{"compound": "IGZO", "space_group": "P2/m", "system": "O–Si defect pair (O_i–Si_Ga), Ga and Zn ordered in rows, charge 0, spin 1/2, about C1 symmetry, nucleus: O with 1 Si at 1.70 Å and 1 Zn at 1.93 Å, part of the defect and with the most spin", "method": "r2SCAN on HSE06 geometries", "remark": "this charge is never the stable one; in a test radical the isotropic part was over 25% off the all-electron value", "isotropic part of the ¹⁷O hyperfine tensor [MHz]": -79.2, "A_dip(¹⁷O) (A∥ = A_iso + 2A_dip) [MHz]": -83.7}
{"compound": "monoclinic hafnium dioxide", "system": "Co substituting for Hf (CoHf), charge -2, spin 3/2, about C1 symmetry, nucleus: O with 3 Hf at 2.10 to 2.19 Å and 1 Co at 2.22 Å, 2.22 Å from the atom with the most spin", "method": "DD-PBE0 on HSE06 geometries", "isotropic part of the ¹⁷O hyperfine tensor [MHz]": -9.74, "A_dip(¹⁷O) (A∥ = A_iso + 2A_dip) [MHz]": -2.07, "¹⁷O quadrupolar coupling constant C_Q [MHz]": -0.71, "site spin magnetisation (Voronoi-cell integration) [electrons]": 0.026}
{"compound": "α-quartz SiO2", "space_group": "P3221", "system": "Se on O's site, charge +1, spin 1/2, about C1 symmetry, nucleus: O with 2 Si at 1.62 Å, 3.12 Å from the atom with the most spin", "method": "DFT-HSE06", "isotropic part of the ¹⁷O hyperfine tensor [MHz]": -12.6, "A_dip(¹⁷O) (A∥ = A_iso + 2A_dip) [MHz]": -3.82, "¹⁷O quadrupolar coupling constant C_Q [MHz]": -5.37, "asymmetry parameter η": 0.31, "site spin magnetisation (Voronoi-cell integration) [electrons]": 0.028, "net s-electron spin within the atom's projector augmented-wave sphere [electrons]": 0.002}
{"compound": "corundum (aluminium oxide)", "system": "Al vacancy (VAl), charge 0, spin 3/2, about C3 symmetry, nucleus: O with 3 Al at 1.87 to 1.94 Å, with the most spin, mean of 3 alike", "method": "DD-PBE0 on HSE06 geometries", "remark": "the ground state is unsure", "isotropic part of the ¹⁷O hyperfine tensor [MHz]": -18.2, "A_dip(¹⁷O) (A∥ = A_iso + 2A_dip) [MHz]": -42.2, "¹⁷O quadrupolar coupling constant C_Q [MHz]": -13.9, "site spin magnetisation (Voronoi-cell integration) [electrons]": 0.819}
{"compound": "monoclinic ZrO2", "space_group": "P21/c", "system": "F on O's site, charge 0, spin 1/2, on the O site with 3 Zr at a mean 2.09 Å, about C1 symmetry, nucleus: O with 4 Zr at 2.14 to 2.29 Å, 2.14 Å from the atom with the most spin", "method": "DD-PBE0 on HSE06 geometries", "isotropic part of the ¹⁷O hyperfine tensor [MHz]": 0.41, "A_dip(¹⁷O) (A∥ = A_iso + 2A_dip) [MHz]": -6.36, "¹⁷O quadrupolar coupling constant C_Q [MHz]": 0.39, "site spin magnetisation (Voronoi-cell integration) [electrons]": 0.074}
{"compound": "rutile titania", "space_group": "P42/mnm", "system": "Cu substituting for Ti (CuTi), charge -1, spin 1, about D2h symmetry, nucleus: O with 3 Ti at 1.95 to 1.99 Å, 4.51 Å from the atom with the most spin, mean of 2 alike", "method": "PBEsol on HSE06 geometries", "isotropic part of the ¹⁷O hyperfine tensor [MHz]": -1.55, "A_dip(¹⁷O) (A∥ = A_iso + 2A_dip) [MHz]": -0.74, "¹⁷O quadrupolar coupling constant C_Q [MHz]": 1.14, "site spin magnetisation (Voronoi-cell integration) [electrons]": 0.009}